First-principles data

α-aluminum oxide, Al-site Ba
functional: DD-RSH-CAM
remark: this charge state isn't settled
distance from the Ba atom to its nearest neighbour, O (charge +3): 2.17 Å
displacement of the Ba atom from the lattice site (charge +3): 0.69 Å

beta-gallium(III) oxide, Ga-site Cd, on the Ga site with 6 O neighbours at a mean 2.00 Å, net spin 1 μB at charge 0 and 0 μB at charge -1
functional: r2SCAN
remark: the host also self-traps holes; from an extrapolated curve; such barriers missed their lab check, and real ones can be far lower
classical capture barrier from the configuration-coordinate curves (hole capture at charge -1): 0.00 eV
Marcus capture barrier (hole capture at charge -1): 0.00 eV

Sr-doped polar orthorhombic Hf0.5Zr0.5O2 (Pca2₁) with Sr on 3.12% of cation sites and charge-compensating vacancies on 1.56% of O sites, clamped to the polar phase's (111) plane at +3% biaxial strain, in its own lowest orientation, one quasi-random Zr16Hf15SrO63 cell
functional: LDA
remark: not checked against measurements
shortest edge of the pseudocubic cell: 5.070 Å
middle edge of the pseudocubic cell: 5.084 Å
longest edge of the pseudocubic cell: 5.260 Å

P at the Σ11 (113)[1-10] symmetric tilt grain boundary in fcc Ag, one solute atom per 0.70 nm²
functional: r2SCAN
remark: only its sign was checked against measurements
Rice-Wang change in the work of separation per solute atom (negative if embrittling) (solute at its most stable site on either fracture surface): -0.71 eV
change in the work of separation per area (solute at its most stable site on either fracture surface): -0.16 J/m²

amorphous In-Ga-O with In:Ga = 2:1, In atom (bonded to 6 O at 2.11 to 2.36 Å), defect-free, quenched sample 4
functional: r2SCAN
remark: such values missed their lab check, which had only other elements; a learned potential made the glass
quadrupole coupling C_Q of ¹¹⁵In: -104 MHz
field-gradient asymmetry η: 0.20

bare Mo(110), band of the S-C stretch of CH2 bonded to C and S (one mode per cell) at the reacting site after the step EtSH → SEt* + H* (EtSH dissociates at a bond to H), 1.1 nm² cell
functional: r2SCAN+rVV10
remark: the product may have lower forms
mean length of the stretching bonds: 1.849 Å
Cartesian force constant between the bond's two atoms (along the bond): 7.3 eV/Å²

amorphous HfO2 with 6.7 F per nm², surface Hf atom (bonded to 5 F and O, and to Cl of the adsorbate; 1.7 Å below the adsorbate-free surface's top heavy atom) beside reacted SiCl4 (split into Cl3Si (on O) and Cl (on Hf)), coverage 0.84 per nm²
functional: r2SCAN ΔSCF on r2SCAN+rVV10 geometries
remark: its lab check passed, but had no case like this; one small patch, and a learned potential made the glass; the surface is metastable, as it has a lower form; other products may be lower; less sure for a transition metal in a compound
core-level Hf 4f7/2 binding-energy shift (relative to the substrate's own line): 1.16 eV
initial-state part of the Hf 4f7/2 shift (relative to the substrate's own line): 0.63 eV
final-state (screening) part of the Hf 4f7/2 shift (relative to the substrate's own line): 0.53 eV

m-HfO2(001) between two TaN(001) contacts, Al on Hf's site (3.2 Å into the monoclinic HfO2(001) from the electrode's outer plane; nearest its centre are Al at 0.0 Å, O at 1.8 Å and O at 1.8 Å) in a stack
functional: PBEsol on r2SCAN geometries
remark: atoms' shifts narrowly missed their lab check; one small model of the interface; the stack has a lower, rebuilt form; includes a wider rearrangement of the stack; atoms move off their sites
initial-state O 1s binding-energy shift caused by the defect (one atom 3.5 Å from the defect's centre): 0.20 eV
initial-state Ta 4f binding-energy shift caused by the defect (one atom 3.6 Å from the defect's centre): -0.07 eV
initial-state N 1s binding-energy shift caused by the defect (one atom 3.7 Å from the defect's centre): 0.03 eV
initial-state O 1s binding-energy shift caused by the defect (one atom 3.7 Å from the defect's centre): -0.40 eV

carbon interstitial (C_i) in the vicinity of the SiO2–4H-SiC(1-100) interface, 0.9 Å into the 4H-SiC from interface 1, bonded to 3 C at charge +2, bonded to 3 C + 1 Si at charge -2
functional: HISS
remark: one site in one model; includes a wider rearrangement of the stack; the defect moves or rebonds away from this site; the same calculation in HSE06 missed its lab check
transition level above valence band of 4H-SiC (+2/+1): 0.78 eV
transition level above valence band of 4H-SiC (+1/0): 2.01 eV
transition level above valence band of 4H-SiC (0/-1): 3.28 eV

CdTe (F-43m) with Li on 3.12% of the Cd sites (4.5×10²⁰ cm⁻³), periodic array of neutral dopants, at the undoped r2SCAN+rVV10 lattice, no spin-orbit coupling
functional: HSE06 on r2SCAN geometries
remark: this method missed its lab check
rise of the absorption edge: 0.308 eV
optical effective mass of the holes: 0.606 m_e
unscreened plasma energy: 1.01 eV

interstitial H near the interface of SiO2 on relaxed Si0.75Ge0.25(001), 0.2 Å into the Si0.75Ge0.25 from interface 1, bonded to 2 Si at charge +1, bonded to 1 Si at charge -1
functional: HISS
remark: one site in one model; its depth differs with its charge; the same calculation in HSE06 missed its lab check
transition level above valence band of Si0.75Ge0.25 (+1/-1): 0.94 eV

bare β-Si3N4 (10-10) surface, Al atom (in CH3Al; bonded to C, and to 3 N of the surface) of reacted AlMe3 (split into CH3Al (on N) and 2 × CH3 (on Si)), coverage 0.76 per nm²
functional: HSE06 ΔSCF on r2SCAN+rVV10 geometries
remark: its lab check passed, but had no case like this; its calibration, in a metal, may not carry over; other products may be lower
core-level Al 2p3/2 binding energy (from the vacuum level of the adsorbate-free surface, calibrated to one measured line): 79.57 eV

SiO2(0001) (α-quartz, bare, siloxane termination), reaction SiH2(NEt2)2 → SiH2(NEt2)* + NEt2* (dissociative adsorption), 1.44 nm² cell
functional: rev-vdW-DF2//r2SCAN+rVV10
remark: r2SCAN+rVV10 missed its lab check on barriers; may be largely strain; the saddle may be that of another motion
activation barrier (from the adsorbed state): 3.52 eV
transition-state energy (relative to the separated reactants): 2.96 eV
overall barrier (largest rise from any state to a later one): 3.52 eV

H interstitial close to the Ge(001)/Al2O3 interface, 0.5 Å into the amorphous Al2O3 from interface 2, the lower (001) face of Ge against Al2O3, bonded to 1 O at charge +1, bonded to 1 O at charge -1
functional: HSE06
remark: one site in one model; one charge is only metastable; this method missed its lab check
transition level above valence band of Ge (+1/0): 1.86 eV
transition level below conduction band of Ge (+1/0): -1.19 eV
transition level above valence band of amorphous Al2O3 (+1/0): 4.11 eV
transition level below conduction band of amorphous Al2O3 (+1/0): 1.32 eV

monoclinic ZrO2 in P21/c, N on O's site next to Si on Zr's site, charge +2, spin 1/2, on the O site with 3 Zr at a mean 2.09 Å, about C1 symmetry, nucleus: Zr with 7 O at 2.04 to 2.33 Å, 4.4 Å from the atom with the most spin
functional: DD-PBE0 on HSE06 geometries
remark: the isotropic part lacks core polarization
axial ⁹¹Zr hyperfine coupling b (A∥ = a + 2b): -0.71 MHz

H-passivated Si(111) (one H per top-layer Si), one impact of a neutral 25 eV Ar atom, incident along the normal, aimed at a point 0.1 Å from the highest Si atom, on a line that passes 0.10 Å from H 1.5 Å above the top and 0.10 Å from Si at the top, slab at 0 K, at the moment of the greatest force on the projectile
functional: r2SCAN molecular dynamics
remark: one trajectory, not a mean
force on the projectile: 17.6 eV/Å
distance from the projectile to the nearest H atom: 1.27 Å
depth of the projectile (below the host's highest atom, negative above it): -2.24 Å
kinetic energy of the projectile: 15.29 eV

Ge on Ta's site in amorphous Ta50N32O18, mean over sites
functional: RPBE on r2SCAN geometries
remark: not checked against measurements; a learned potential made the glass
substitution energy (against bulk Ge and bulk Ta): 1.58 eV

ruthenium monosilicide in Pm-3m, #221, Si-site Hf, rich limits set by the pure elements or spontaneous vacancies, ignoring other compounds
functional: RPBE on r2SCAN geometries
remark: not checked against measurements
solution energy (Ru-rich, Hf from bulk Hf): -0.46 eV
solution energy (Si-rich, Hf from bulk Hf): 0.02 eV

parallel bilayer GaSe sliding from the AbbA BccB to the AbbA CaaC configuration, under a vertical pressure of 2 GPa, sites lettered from the bottom, anions in capitals
functional: optB86b-vdW
remark: not checked against measurements; sensitive to the choice of valence shells
sliding barrier: 32.31 meV per unit cell
sliding barrier per area: 2.621 meV/Å²
peak interlayer shear stress: 602 MPa

aq. reaction forming InF(NH2)2(NH3) plus In(NH2)3(NH3) from HF plus In(NH2)2(NH3)(NHIn(NH2)2(NH3)), undissociated molecules at 1 mol/L in pure water, no explicit solvent
functional: DLPNO-CCSD(T)/CBS//B3LYP-D4 plus ωB97M-V/SMD solvation
remark: checked against only a few measurements; the continuum hydrates HF too weakly
Gibbs energy of reaction at 25 °C: -69.7 kJ/mol

the gas-phase ion-pair formation e⁻ + AlCl3(py) → AlCl2(py)⁺ + Cl⁻ + e⁻, py: pyridine
functional: CCSD(T)//ωB97X-D3(BJ)
remark: not checked against measurements
thermochemical threshold energy at 0 K: 7.33 eV

H(ads) on Ru(10-15) precovered by 1,3-cyclohexadiene at 1.8 molecules per nm², 1.69 nm² cell, chd: 1,3-cyclohexadiene
functional: r2SCAN+rVV10//rev-vdW-DF2
remark: the same calculation in rev-vdW-DF2 missed its lab check on clean surfaces
formation energy (against H2(g)): -0.76 eV

amorphous Ga-Zn-O with Ga:Zn = 2:1, O atom (bonded to 3 Ga and 1 Zn; 2.62 Å from the defect) at interstitial H (charge -1; as H on metal; nearest metals Ga at 1.6 Å, Ga at 2.5 Å, Ga at 2.9 Å, Ga at 3.0 Å and Ga at 3.2 Å)
functional: r2SCAN
remark: not checked against measurements; a learned potential made the glass; usually not the lowest form at this charge; without the cell's charged background, about 0.2 eV higher per unit of positive charge; with the core hole its sign may differ
initial-state O 1s binding-energy shift (relative to its element's mean in the defect-free film): 0.74 eV
initial-state O 1s binding-energy shift (relative to the same atom without the defect): -0.46 eV

elementary step Al(C2H5)3* → Al(C2H5)2* + C2H5* on NiAl(110) (Al/Ni termination) precovered with 1.2 acetylacetonate per nm², 1.64 nm² cell, acac: acetylacetonate
functional: rev-vdW-DF2
Al-C distance in the transition state (breaking bond): 3.05 Å
magnitude of the transition state's imaginary frequency (rigid slab): 87 cm-1
net Bader charge on the adsorbate in the transition state: 0.09 e
zero-point correction to the forward barrier: -0.01 eV

the gas-phase dissociative electron attachment e⁻ + Sc(NMe2)3 → Sc(NMe2)2⁻ + NMe2
functional: PBE0-D3(BJ)//ωB97X-D3(BJ)
remark: not checked against measurements
thermochemical threshold energy at 0 K: 3.08 eV

gaseous Ge(vinyl)3, name: trivinylgermanium
functional: binary-encounter-Bethe (BEB) theory on G0W0 levels//ωB97X-D3(BJ)
remark: not checked against measurements
electron-impact ionization rate coefficient (Maxwellian electrons, kT = 2 eV): 1e-15 m³/s
electron-impact ionization rate coefficient (Maxwellian electrons, kT = 3 eV): 6.2e-15 m³/s
electron-impact ionization rate coefficient (Maxwellian electrons, kT = 5 eV): 3.4e-14 m³/s
electron-impact ionization rate coefficient (Maxwellian electrons, kT = 10 eV): 1.5e-13 m³/s

amorphous In-Zn oxide (In:Zn = 1:2), Zn atom (with a share of the trapped electrons; neighbours O at 1.90, 1.93, 1.96 and 2.20 Å; nearest metal Zn at 2.92 Å; 2.23 Å from the defect) at an O vacancy (charge 0; the missing O was bonded to 2 In and 2 Zn; nearest metals Zn at 2.1 Å, Zn at 2.2 Å, In at 2.3 Å, In at 2.6 Å and Zn at 3.3 Å)
functional: HSE06 on r2SCAN geometries
remark: such values missed their lab check; a learned potential made the glass
quadrupole coupling C_Q of ⁶⁷Zn: 33.3 MHz
field-gradient asymmetry η: 0.27

Si-N bond cleavage in Si(NHSiH3)3-NH2 (silicon nitride cluster model) by HO2⁻ in water, O-O bond of HO2⁻ retained, 3 further explicit waters, etchant at 1 mol/L, associative path
functional: LC-ωPBE-D3(BJ)/SMD//B3LYP-D4
remark: this method missed its lab check; in ωB97M-V/SMD it lies below a neighboring minimum, so is no barrier from that side
Gibbs energy of the third transition state relative to the separated reactants (Si-N breaks, 25 °C): 15.7 kJ/mol

an O vacancy with added NH near the interface of amorphous HfO2 on amorphous In2O3, 5.4 Å into the amorphous HfO2 from interface 1
functional: HSE06
remark: one site in one model; a nearby site is lower; a lower state of another sort isn't counted; a lower structure may be missing; the passivant doesn't stay bonded at the defect; includes a wider rearrangement of the stack; an unsure charge correction; its depth differs with its charge; not checked against measurements
passivation reaction energy (negative if exothermic) exchanging atoms with N2 molecules and H2 molecules (Fermi level at mid-gap of amorphous In2O3): -1.34 eV
passivation reaction energy (negative if exothermic) from NH3, releasing H2 (Fermi level at mid-gap of amorphous In2O3): -0.22 eV

amorphous In-Zn oxide (In:Zn = 2:1), In atom (bonded to 5 O; 3.49 Å from the defect) at an O vacancy (charge +2; the missing O was bonded to 3 In; nearest metals In at 2.0 Å, In at 2.5 Å, In at 3.4 Å, In at 3.5 Å and In at 3.7 Å)
functional: r2SCAN
remark: such values missed their lab check, which had only other elements; a learned potential made the glass
quadrupole coupling C_Q of ¹¹⁵In: -124 MHz
field-gradient asymmetry η: 0.39

wurtzite-structure ZnS with 41.7% of its cation sites occupied by Mg, stress-free, one quasi-random Zn28Mg20S48 cell, uniform polarization reversal through the layered hexagonal structure
functional: r2SCAN+rVV10
spontaneous polarization (half the charge switched along c): 60.4 μC/cm²
mean travel of the anions relative to the cations: 1.567 Å
effective charge of an anion over its travel: -1.99 e

ZnEt2 on the adsorbate-free Cu(110) surface, coverage 0.93 per nm², intact
functional: rev-vdW-DF2
shortest bond from adsorbate Zn to surface Cu: 2.47 Å